CsLuHf2O6 [P-3m1]
functional: DFT-HSE06
calculated minimum direct band gap: 4.37 eV

cubic CrN
functional: DFT-r2SCAN
calculated minimum direct band gap: 0.64 eV